Simulation summary

1. interstitial O near the interface of amorphous HfO2 on amorphous In3GaZn2O8, 4.3 Å into the amorphous In3GaZn2O8 from interface 2, bonded to 1 In + 2 O at charge +2, bonded to 3 In + 1 Zn at charge -2: TASK (remark: one site in one model; a metastable level in HSE06; the glass itself may hold the carrier; includes a wider rearrangement of the stack; not converged with the cell's size; the same calculation in HSE06 missed its lab check) (0/-1) charge transition level above the VBM of amorphous In3GaZn2O8 0.64 eV, (-1/-2) charge transition level above the VBM of amorphous In3GaZn2O8 0.11 eV